First-principles data

transition-state theory on HSE06-D3(BJ)//r²SCAN+rVV10 gives (cyclopentadienyl)tris(dimethylamido)hafnium adsorbed on a full inhibitor layer of butyltrihydroxysilane (bound by Si(nBu)(OH)3 + NH2* → SiC4H11O3* + NH3; 3.4 per nm²) on NH2/NH-terminated amorphous Si3N4 (4.3 NH2/nm², 4.3 NH/nm²) (cell footprint 1.16 nm²) (remark: not checked against measurements; one patch of a glass that a learned potential made; the slab has a lower form; with estimated vibrations) a log10 of the first-order rate constant for molecular desorption in s⁻¹ at 150 °C of 12.1.
PBEsol on HSE06 geometries predicts that O_N–F_i in alpha-GaN (charge +1, spin 1/2, about C1 symmetry, nucleus: Ga with 4 N at 1.94 Å, 1.94 Å from the atom with the most spin) (remark: this charge is never the stable one) has a ⁶⁹Ga nuclear quadrupole coupling eQV_zz/h of 13.9 MHz and a spin-up minus spin-down electron count in the atom's Voronoi cell of -0.004 electrons.
LC-ωPBE-D3(BJ)/SMD//B3LYP-D4 gives the aqueous cleavage of the Si-N bond of Si(NHSiH3)2(NH2)-NH2 (a cluster model of silicon nitride) by HF with H3O⁺ (3 further explicit waters, etchant at 1 mol/L, its parts already together, associative path) (remark: this method missed its lab check; rough, as its top isn't a saddle; ωB97M-V's Si-N barriers are far below those from measured etch rates) a Δ‡G at 25 °C (greatest increase from the reactants or any preceding local minimum) of 45.2 kJ/mol and a log10 of the pseudo-first-order Eyring rate constant per bond in s⁻¹ at 25 °C and 1 mol/L preassociated etchant of 4.9.
RPBE ΔSCF on r²SCAN+rVV10 geometries gives a surface Ru atom (bonded to 6 Al and 4 Ru, and to Cl of the adsorbate; 0.1 Å above the adsorbate-free surface's top heavy atom; one of 3 alike) beside reacted GeCl4 (split into ClGe (on Ru) and 3 × Cl (on Al and Ru)) on clean (110)-oriented RuAl surface (surface coverage 1.00 nm⁻²) (remark: its lab check passed, but had no case like this; other products may be lower) a Ru 3d5/2 core-level shift with respect to the substrate line of 0.01 eV.
transition-state theory on HSE06-D3(BJ)//r²SCAN+rVV10 gives HfI4 adsorbed on a full inhibitor layer of trimethoxy(propyl)silane (bound by Si(nPr)(OMe)3 + H* → SiC5H13O2* + CH4O; 2.8 per nm²), less one molecule per cell, on amorphous SiO2 with 4.1 OH/nm² (1.45 nm² surface unit cell, gas-phase pressure of 10 Pa) (remark: not checked against measurements; one patch of a glass that a learned potential made; the slab has a lower form; with estimated vibrations) a log10 of the equilibrium fractional coverage by the intact molecule at 250 °C, ignoring reactions of 0.0.
DFT-PBEsol predicts that wurtzite ZnO doped with Si (2.08% of cation sites), charge-compensated by cation vacancies (2.08% of cation sites) (stress-free, Zn46SiO48 SQS supercell, one configuration) (remark: not checked against measurements) has a thickness-mode electromechanical coupling coefficient kt² of 6.8 %.
RPBE//rev-vdW-DF2 predicts that CuAl(100) (#12) (outer planes as cut: Al/Cu/AlCu/Cu at depths of 0.0/0.1/1.2/2.3 Å, axes: 12.1 × 4.1 × 6.9 Å) (remark: not checked against measurements) has a surface energy γ of 1.14 J/m².
PBEsol on r²SCAN+rVV10 geometries predicts that a free-standing (101) film of 8 cation layers cut from polar orthorhombic (Pca21) HfO2 (polar axis c, with 1 × (O added as a peroxide) on each face per 36 Å² cell) (remark: not checked against measurements; it may have no barrier to the lower form; only metastable) has an E_vac at the face with positive polarisation charge referenced to E_vac at the face with negative polarisation charge of -1.97 eV.
RPBE//r²SCAN+rVV10 gives the reaction Al* + 3 F* → Al vacancy + AlF3(g) at a top Al atom (originally bonded to 5 F) on 5-fold site of α-AlF3(01-12) (simulation cell with a 1.92 nm² cross-section parallel to the surface) (remark: not checked against measurements) a desorption energy of the etching product of 3.24 eV.
LC-ωPBE-D3(BJ)/SMD//B3LYP-D4 gives the aqueous cleavage of the Si-O bond of Si(OSiH3)2(CH3)-OSiH3 (a cluster model of a low-k organosilicate) by water (helped by H2PO4⁻) (3 additional explicit water molecules, 1 M etchant, associative mechanism) (remark: this method missed its lab check; in ωB97M-V/SMD it lies below a neighboring minimum, so is no barrier from that side) a ΔG of TS2 vs. separated reactants (H transfer, 25 °C) of 71.5 kJ/mol.
r²SCAN+rVV10 gives fluorinated monoclinic ZrO2(001), with 7.5 bridging F per nm², after adsorbing 1.9 HF per nm² (1.07 nm² cell) a mean Bader charge of added H bonded to 1 O of 0.66 e and an average H–O distance for added H with 1 bonded O neighbours of 0.973 angstrom.
DFT-HSE06 predicts that V_O–V_O in α-quartz GeO2 (charge -1, spin 1/2, about C2 symmetry, nucleus: Ge with 2 O at 1.83 Å, with the most spin) has an e²qQ/h of ⁷³Ge of 38.5 MHz, an asymmetry parameter of the electric-field-gradient (EFG) tensor of 0.50, a spin-up minus spin-down electron count in the atom's Voronoi cell of 0.241 electrons, a N_s↑ − N_s↓ in the atom's PAW sphere of 0.136 electrons, a local p-channel spin population (PAW-sphere projection) of 0.050 electrons and a d-orbital spin population in the atom's PAW sphere of 0.001 electrons.
transition-state theory on r²SCAN+rVV10 gives the etch step HBr(g) → Br (on 3 Ag) + H (on 3 Ag) (HBr breaking its H-Br bond) on clean Ag(111) (simulation cell with a 1.15 nm² cross-section parallel to the surface) (remark: not checked against measurements) a log10 of the rate coefficient in s⁻¹ for crossing the activation barrier from the adsorbed state, 25 °C of 10.7, a log10 of the rate coefficient in s⁻¹ for crossing the activation barrier from the adsorbed state, 250 °C of 11.3 and a log10 of the rate coefficient in s⁻¹ for crossing the activation barrier from the adsorbed state, 600 °C of 11.7.
DFT-r2SCAN gives Ag at the coincidence interface of Cu(111) with N-terminated WC-type TaN(0001) (one solute atom per 0.66 nm², matched at 4:3 surface cells, rotated by 30°, TaN strained by -0.6% and -0.6%) (remark: this method missed its lab check; an idealized interface, with no sites tried inside the TaN; the fracture surfaces are metastable; the host has moments that may be an artifact) a change in ideal work of separation per segregant atom, Rice-Wang thermodynamic model, segregant on the Cu fracture surface (negative if embrittling) of -0.54 eV and a ΔW_sep (solute on the Cu fracture surface) of -0.13 J/m².
RPBE gives Pd migration by the vacancy mechanism in fcc Ir (Fm-3m) (path: the lowest for long-range travel, on Ir's site, paired with a vacancy of Ir) a barrier height for migration of 2.49 eV.
DFT-r2SCAN predicts that an In atom (with a share of the trapped electrons; neighbours O at 2.11, 2.15 and 2.18 Å; nearest metal In at 2.84 Å; 1.31 Å from the defect) at an O vacancy (charge 0; the missing O was bonded to 3 In and 1 Zn; nearest metals In at 1.3 Å, In at 2.1 Å, Zn at 2.2 Å, In at 2.9 Å and Ga at 3.0 Å) in InGaZnO4 with an amorphous structure (remark: not checked against measurements; a learned potential made the glass; with the core hole its sign may differ) has an initial-state In 1s binding energy relative to the average for indium in the defect-free film of 0.70 eV and an initial-state ΔBE(In 1s) vs. the same atom without the defect of 0.70 eV.
HSE06 on r²SCAN geometries gives an O atom (bonded to 1 In and 2 Ga; 3.02 Å from the defect) at an O vacancy holding one H (charge +1; as H on metal; the missing O was bonded to 1 In and 2 Ga; nearest metals Ga at 1.8 Å, In at 2.0 Å, Ga at 2.7 Å, Ga at 3.0 Å and In at 3.2 Å) in amorphous In-Ga oxide (In:Ga = 1:1) (remark: such values missed their lab check; a learned potential made the glass; the sign means little, as η is near 1) a ¹⁷O QCC (C_Q) of 3.76 MHz.
r²SCAN+rVV10 gives an N atom (bonded to 2 C and Si) of intact adsorbed SiH(NMe2)3 on clean α-Al2O3(0001) slab (surface coverage 0.73 nm⁻²) a shortest N–C bond length of 1.44 angstrom, a longest N-C bond distance of 1.46 angstrom, a N–Si bond length of 1.70 angstrom and a vertical position with respect to the top non-H surface atom prior to adsorption of 3.2 angstrom.
r²SCAN+rVV10 gives the etch step (*Ge)(*GeH)2GeF + HCl(g) → (*Ge)(*GeH)GeClF + *GeH2 (HCl breaking the Ge-Ge chain bond) on H-covered Ge(110) with one adatom bound to each topmost Ge (computational cell spanning 1.36 nm² in the surface plane) (remark: not checked against measurements) an initial-state adsorption energy E_ad (negative for binding) of -0.34 eV and a reaction energy ΔE_r (product relative to isolated reactants) of 0.28 eV.
DFT-HSE06 predicts that Sc on Si's site in 4H-SiC (P63mc) (on the 2a site with 4 C neighbours at a mean 1.88 Å) (remark: less sure for a partly filled d or f shell; the host's gap may be too narrow; not checked against measurements) has an acceptor ionization energy (0/−) of 0.44 eV and a trap depth E_c − E_t (0/−) of 2.70 eV. In the lab, SiC (6H, P63mc) shows a defect level above the valence band of 0.24 eV (for Sc, acceptor, thermal ionisation) and a defect level above the valence band of 0.55 eV (for Sc, acceptor, thermal ionisation energy, one of two values, Hall or admittance spectroscopy).
transition-state theory on CCSD(T)//PBE0-D3(BJ) predicts that the gas-phase reaction ZnH(NMe2) → ZnH2 + MeN=CH2 (remark: not checked against measurements) has a log10 of the high-pressure-limit rate constant in s⁻¹ at 200 °C of -5.3, a log10 of the high-pressure-limit rate constant in s⁻¹ at 300 °C of -2.0 and a log10 of the high-pressure-limit rate constant in s⁻¹ at 400 °C of 0.4.
rev-vdW-DF2 gives CH3CH2CHC on Si-terminated h-MoSi2(10-11) (remark: this method missed its lab check) a formation energy referenced to gas-phase CH4 and H2 of 3.00 eV.
harmonic transition-state theory on RPBE//rev-vdW-DF2 gives the decomposition of surface-bound CH3N(CH2)NH2 to surface-bound CH2N(CH2)NH2 and hydrogen adatom on Cu(111) a decadic logarithm of the forward rate coefficient in s⁻¹ at 200 °C of 7.5, a decadic logarithm of the forward rate coefficient in s⁻¹ at 300 °C of 8.7, a decadic logarithm of the forward rate coefficient in s⁻¹ at 400 °C of 9.6 and a log10 of the reverse rate constant in s⁻¹ at 300 °C, per site at unit coverages of 12.4.
DFT-PBEsol predicts that wurtzite AlN with Ga on 8.33% of the cation sites and Gd on 8.33% of the cation sites (stress-free, one quasi-random Al40Ga4Gd4N48 cell) has a basal-plane static dielectric constant at fixed strain of 9.31 and an ε_∥(0) for E ∥ c at fixed strain of 10.92.
a collision-limit estimate on ωB97M(2)//PBE0-D3(BJ) predicts that the gas-phase reaction RuI → Ru + I (remark: not checked against measurements; spin-orbit coupling is treated only roughly) has a log10(k∞,max/s⁻¹) at 200 °C of -13.6, a log10(k∞,max/s⁻¹) at 300 °C of -8.7 and a log10(k∞,max/s⁻¹) at 400 °C of -5.2.
DFT-r2SCAN predicts that a Ga atom (neighbours O at 1.81, 1.87, 1.90, 1.97 and 2.21 Å; nearest metal Ga at 2.81 Å; 4.44 Å from the defect) at an O vacancy (charge +1; the missing O was bonded to 3 Ga; nearest metals Ga at 1.7 Å, Ga at 2.3 Å, Ga at 3.1 Å, Ga at 3.3 Å and Ga at 3.6 Å) in Ga2O3 with an amorphous structure (remark: not checked against measurements; a learned potential made the glass; this method's Ga and In couplings were 30 to 70% too small in two measured radicals; the isotropic part lacks core polarization; this form is never the stable one in HSE06) has a Fermi contact term of the ⁶⁹Ga nucleus of 58.6 MHz, a gallium-69 principal hyperfine value of least magnitude of 57.6 MHz, an intermediate-magnitude principal value of the ⁶⁹Ga hyperfine tensor of 58.6 MHz and a principal ⁶⁹Ga HFCC (largest in magnitude) of 59.7 MHz.
DFT-PBEsol gives the noncentrosymmetric orthorhombic Pca2₁ polymorph of Hf0.5Zr0.5O2 ((011)-oriented film, ε = 0% (biaxial), one Hf16Zr16O64 special quasirandom structure, monodomain, x1 along the long cell axis, x3 along P referenced to fluorite) (remark: not checked against measurements) a stiffness tensor element c11 of 381 GPa, a stiffness tensor element c22 of 388 GPa, a stiffness tensor element c33 of 377 GPa, a stiffness tensor element c23 of 129 GPa, a stiffness tensor element c13 of 116 GPa and a stiffness tensor element c12 of 151 GPa.
r²SCAN+rVV10 predicts that Co(0001) with a top layer of composition Co0.75Cr0.25 (remark: the added element's arrangement is assumed) has a WF of 4.86 eV.
rev-vdW-DF2 gives a 5-atom In cluster on monolayer MoS2 (lowest form found, unreacted with the surface) (remark: the same calculation in r2SCAN+rVV10 missed its lab check; a larger cell may hold a lower, longer shape) an energy gain per atom on clustering of isolated adatoms (positive if clustering is favourable) of 0.45 eV, a dissociation energy for loss of one atom as an isolated adatom of 0.50 eV, an energy released per atom on forming the adsorbed cluster from free gas-phase atoms (positive if exothermic) of 1.74 eV and an energy to split into supported clusters of 3 and 2 atoms of 1.30 eV.
LAK on r²SCAN geometries predicts that a Zn atom (bonded to 4 O; 2.54 Å from the defect) at interstitial H (charge +1; as a hydroxyl; nearest metals Ga at 2.3 Å, Zn at 2.4 Å, Zn at 2.5 Å, Zn at 2.6 Å and In at 3.1 Å) in a-In–Ga–Zn–O with cation ratio In:Ga:Zn = 1:1:2 (remark: such values missed their lab check; a learned potential made the glass; the sign means little, as η is near 1) has a ⁶⁷Zn quadrupole coupling constant (C_Q) of -26.6 MHz.
rev-vdW-DF2 predicts that the reaction Mo(OH)Cl4* → MoOCl4* + H* on Mo(321) (remark: this method missed its lab check) has an E_TS − E_IS, with the adsorbed reactant as initial state of 0.82 eV.
DFT-r2SCAN predicts that wurtzite Al0.67Sc0.33N with 16.7% La on the cation sublattice (stress-free, Al24Sc16La8N48 SQS supercell, one configuration) (remark: not checked against measurements) has an a lattice parameter of 3.423 angstrom and a c-axis lattice parameter of 5.174 angstrom.